Calculated properties

| Crystal | System | Method | Remark | Result |
|---|---|---|---|---|
| a-SiO$_2$ (4.1 OH/nm²) | butyltrihydroxysilane adsorbed, 1.45 nm² cell, gas at 10 Pa | transition-state theory on r2SCAN+rVV10 | not checked against measurements; one patch of a glass that a learned potential made; the slab has a lower form | log10 of the equilibrium fractional coverage by the intact molecule, ignoring reactions (250 °C) -3.6 |
| bare Mo(110) | iodoethane adsorbed, 1.12 nm² cell, gas at 10 Pa | transition-state theory on optB88-vdW//r2SCAN+rVV10 | not checked against measurements | log10 of the equilibrium fractional coverage by the intact molecule, ignoring reactions (250 °C) -0.1 |
| bare W(110) | tetrakis(dimethylamido)hafnium adsorbed on a full inhibitor layer of benzenethiol (bound by PhSH → C6H5* + S* + ½ H2; 2.0 per nm²), less one molecule per cell,, 1.48 nm² cell, gas at 10 Pa | transition-state theory on r2SCAN+rVV10 | not checked against measurements; with estimated vibrations | log10 of the equilibrium fractional coverage by the intact molecule, ignoring reactions (250 °C) -2.3 |
| non-crystalline Si$_3$N$_4$ with 4.3 surface NH$_2$ and 4.3 surface NH per square nanometer | bis(ethylcyclopentadienyl)ruthenium adsorbed on a full inhibitor layer of CF3COOH (bound by CF3COOH + NH2* → C2O2F3* + NH3; 3.4 per nm²), less one molecule per cell,, 1.16 nm² cell, gas at 10 Pa | transition-state theory on r2SCAN+rVV10 | not checked against measurements; one patch of a glass that a learned potential made; the slab has a lower form; with estimated vibrations | log10 of the equilibrium fractional coverage by the intact molecule, ignoring reactions (250 °C) -6.4 |
| bare Ru(0001) | (cyclopentadienyl)tris(dimethylamido)hafnium adsorbed on a full inhibitor layer of butylamine (bound by BuNH2 → C4H10N* + ½ H2; 2.5 per nm²), less one molecule per cell,, 1.57 nm² cell, gas at 10 Pa | transition-state theory on r2SCAN+rVV10 | not checked against measurements; with estimated vibrations | log10 of the equilibrium fractional coverage by the intact molecule, ignoring reactions (250 °C) -0.2 |
| a-HfO$_2$ (6.7 OH/nm²) | tetrakis(ethylmethylamido)hafnium adsorbed on a full inhibitor layer of trimethoxy(propyl)silane (bound by Si(nPr)(OMe)3 + H* → SiC5H13O2* + CH4O; 2.5 per nm²), less one molecule per cell,, 1.19 nm² cell, gas at 10 Pa | transition-state theory on ωB97M-V//r2SCAN+rVV10 | not checked against measurements; crowded by its periodic images; one patch of a glass that a learned potential made; with estimated vibrations | log10 of the equilibrium fractional coverage by the intact molecule, ignoring reactions (250 °C) -6.8 |
| bare Cu(111) surface | tetrakis(ethylmethylamido)hafnium adsorbed on a full inhibitor layer of pyridine (bound by pyridine → C5H4N* + ½ H2; 4.7 per nm²), 1.48 nm² cell, gas at 10 Pa | transition-state theory on rev-vdW-DF2//r2SCAN+rVV10 | not checked against measurements; with estimated vibrations | log10 of the equilibrium fractional coverage by the intact molecule, ignoring reactions (250 °C) -11.3 |
| bare TiN(100) | 1,2,4-triazole adsorbed, 1.16 nm² cell, gas at 10 Pa | transition-state theory on r2SCAN+rVV10 | not checked against measurements | log10 of the equilibrium fractional coverage by the intact molecule, ignoring reactions (250 °C) -2.3 |
| a-Al$_2$O$_3$ (7.2 OH/nm²) | MoO2Cl2 adsorbed on a full inhibitor layer of butanoic acid (bound by nPrCOOH + OH* → C4H7O2* + H2O; 4.5 per nm²), 1.11 nm² cell, gas at 10 Pa | transition-state theory on optB88-vdW//r2SCAN+rVV10 | not checked against measurements; one patch of a glass that a learned potential made; the slab has a lower form; with estimated vibrations | log10 of the equilibrium fractional coverage by the intact molecule, ignoring reactions (400 °C) -8.8 |